1. hydroxylated m-HfO₂(1̄11) with 2.3 terminal and 2.3 bridging OH groups per nm², band of the symmetric Mo-O stretch of O bonded to Hf and Mo (one mode per cell) at the reacting site before the step O-H* + O-MoO2Cl* → (O)2MoO2* + HCl (earlier: MoO2Cl2 binds at O-H and loses Cl as HCl), 1.3 nm² cell: r2SCAN+rVV10 (remark: other bonds also changed, which the equation doesn't show) average length of the stretching bonds 1.762 Å, longitudinal Cartesian force constant between the bonded atoms 33.3 eV/Å²
2. a-InGaZnO₄ obtained at a quenching rate of 270 K ps⁻¹, O atom (neighbours Ga at 1.84 Å (which has 4 O), In at 2.12 Å (4 O), In at 2.16 Å (5 O)), defect-free, quenched sample 7, 1 eV broadening, energy scale calibrated to ZnO's measured peak: r2SCAN with a full core hole (remark: such values missed their lab check; a learned potential made the glass) O K-edge absorption threshold (taken at a cross-section of 0.25 Mb) 531.87 eV, center of mass of the O K-edge XAS spectrum between 528 and 548 eV 538.36 eV, O K-edge XAS peak position (1st of 4 peaks) 534.0 eV, O K-edge XAS peak position (peak 2 of 4) 537.2 eV, O K-edge photoabsorption peak location (no. 3 of 4) 540.5 eV, energy of the 4th of 4 peaks in the oxygen K-edge X-ray absorption spectrum 546.4 eV
3. amorphous indium gallium oxide with an atomic In:Ga ratio of 1:5, In atom (with a share of the trapped electrons; neighbours O at 2.09, 2.20 and 2.21 Å; nearest metal In at 2.80 Å; 2.71 Å from the defect) at interstitial H (charge -1; as a hydroxyl; nearest metals Ga at 2.3 Å, Ga at 2.6 Å, In at 2.7 Å, Ga at 2.8 Å and Ga at 3.1 Å): r2SCAN (remark: such values missed their lab check, which had only other elements; a learned potential made the glass; metals trap two of the electrons, and in HSE06 such forms are almost never as stable as charge +1) ¹¹⁵In quadrupolar coupling constant C_Q -308 MHz, quadrupolar asymmetry parameter ηQ 0.30
4. Ga diffusion along the Σ11 symmetric tilt grain boundary of fcc Cu with boundary plane (113) and tilt axis [11̄0]: PBEsol (remark: the same calculation in r2SCAN missed its lab check) [11̄0] diffusion activation energy, migration plus any defect formation 1.36 eV, [332̄] diffusion activation energy, migration plus any defect formation 1.84 eV, minimum activation energy over directions, referenced to bulk diffusion -0.61 eV, Qgb − Qv + E_seg (minimum over directions, E_seg < 0 for segregation) -0.73 eV